H2F3⁻-induced splitting of Si(CH3)3-NHSiH3 (SiCN model cluster) at its Si–N bond under aqueous conditions, 3 extra explicit H2O, [etchant] = 1 M, direct route, no adduct by ωB97M-V/C-PCM//B3LYP-D4 (remark: this method missed its lab check; the change with temperature is unreliable; ωB97M-V's Si-N barriers are far below those from measured etch rates) -> log10 of the reaction rate per bond in 1/s from the Eyring equation at 80 °C with 1 M etchant 0.3
OH-terminated α-cristobalite SiO2(101) with 4.9 single Si-OH groups per nm², band of the O-H stretch of hydrogen-bonded OH bonded to Si (one mode per cell) at the reacting site before the step O-MoCl4* + SiH4 → O-MoHCl3* + SiH3Cl (earlier: MoCl5 binds at O-H and loses Cl as HCl), supercell cross-section 1.6 nm² by rev-vdW-DF2 (remark: such values missed their lab check in r2SCAN+rVV10) -> ω_harm 3485 cm⁻¹
P42/nmc tetragonal HfO2 containing 3.12% lanthanum and 3.12% phosphorus on the metal sites, fully relaxed, single Hf30LaPO64 SQS by HSE06 on r²SCAN+rVV10 geometries (remark: not checked against measurements; the tetragonal cell is distorted, and is tetragonal only on average) -> calculated E_gap (counting any defect levels) 6.27 eV
Ir (Fm-3m), random distribution of Re on the Ir sublattice, defect-to-lattice-site ratio 2.9:100 by PBEsol -> typical spacing from one rhenium atom to the closest other rhenium atom 4.48 angstrom, typical distance d(Re–Ir) to the closest Ir atom 2.68 angstrom, typical spacing from one iridium atom to the closest other iridium atom 2.70 angstrom
amorphous In2O3, In atom (with a share of the trapped electrons; neighbours O at 2.11, 2.15, 2.24 and 2.38 Å; nearest metal In at 3.15 Å; 2.01 Å from the defect) at an O vacancy (charge 0; the missing O was bonded to 4 In; nearest metals In at 2.0 Å, In at 2.1 Å, In at 2.3 Å, In at 2.8 Å and In at 3.4 Å) by r2SCAN (remark: a learned potential made the glass; the structure isn't a minimum in HSE06; it may ionize in a larger cell) -> excess s-electron population in the atomic sphere over that of the same atom in the absence of the defect 0.13
post-reactive complex for ZrCl4 + GeH4 → ZrHCl3 + GeH3Cl (ligand exchange, gas phase), singlet state by ωB97M-V//ωB97X-D3(BJ) (remark: not checked against measurements) -> ΔH(298 K) relative to separated reactants 96.3 kJ mol⁻¹
wurtzite ZnO, substitutional Pb on the Zn site (Pb_Zn), spin-polarized, total moment 1 μB at charge state +1 and 0 μB at charge state 0 by DD-r²SCAN (remark: such values missed their lab check) -> Eem^vert (e⁻ capture, initial q = +1) 0.68 eV, optical ionization energy (vertical) for electron detrapping from charge 0 2.28 eV, Eem^vert (h⁺ capture, initial q = 0) 1.07 eV, E_opt (vertical), hole photoionization to the valence band from charge +1 2.67 eV
a-SiC:H with 42 at.% H (modeled as Si40C44H60), reaction Si-C + HCl → Si-Cl + H-C of one molecule with one Si-C bond, arithmetic mean across 3 typical bonds by rev-vdW-DF2 on r²SCAN+rVV10 geometries (remark: the same calculation in r2SCAN+rVV10 missed its lab check on reaction energies; the glass is a bond-switching model; many such bonds gave no path) -> ΔEr with respect to the isolated gas molecule and the empty glass host (exothermic if < 0) 0.90 eV
unsupported (001) nanosheet comprising 6 cationic layers of orthorhombic Pca21-ZrO2, polar axis [001], (1×2) surface cell of 53 Å² with 2 × (OH⁻ adsorbed on the P+ surface, H⁺ on the P− surface) and 2 Dy_Zr + 1 V_O, dopants at the slab center by LDA on r²SCAN+rVV10 geometries (remark: not checked against measurements; the doped film is only metastable; includes a rearrangement of a face; sensitive to the arrangement of H; its sign can depend on which middle layer the dopants took) -> doping-induced change in the vacuum level difference (positive polar surface minus negative polar surface) -1.35 eV
w-Al0.67Sc0.33N:(Zn,O) with Zn substituting 4.17% of cations and O substituting 4.17% of anions, zero stress, one Al30Sc16Zn2N46O2 SQS supercell, best unconstrained minimum-energy path found for switching 48 f.u. by HSE06 on r²SCAN+rVV10 geometries (remark: not checked against measurements) -> polarisation switching barrier 62.1 meV per formula unit
unsupported (111) nanosheet comprising 6 cationic layers of orthorhombic Pca21-ZrO2, polarization along c, 1×2 surface cell, positive and negative polar surfaces bearing 2 OH⁻ and 2 H⁺ respectively, La-doped (2 on Zr sites, with 1 O vacancy, per 92 Å² cell), dopants in the surface cation layer on the positive side by PBEsol on r²SCAN+rVV10 geometries (remark: not checked against measurements; sensitive to the arrangement of H) -> doping-induced change in the vacuum level difference (positive polar surface minus negative polar surface) -0.16 eV
fluorinated m-HfO2(001) with 7.6 bridging F/nm², surface Hf atom (bonded to 4 O and 2 F, and to F of the adsorbate; 1.0 Å below the adsorbate-free surface's top heavy atom) beside intact adsorbed ClF3, at a coverage of 0.95/nm² by r²SCAN+rVV10 (remark: one of several forms of this termination; the surface is metastable, as it has a lower form; at best metastable, as a reacted form is lower) -> smallest bonded Hf–O distance 1.94 angstrom, maximum bond distance r_max(Hf–O) 2.23 angstrom, smallest bonded Hf–F distance 2.09 angstrom, maximum bond distance r_max(Hf–F) 2.15 angstrom, Hf–F bond length to the adsorbate 2.24 angstrom